First-principles data

r2SCAN meta-GGA predicts that PtSrSi2 in R-3m has a volume per atom of 20.7 Å^3/atom. r2SCAN+rVV10 predicts that C8H14O4 in P21/c has a volume per atom of 8.7 Å^3/atom.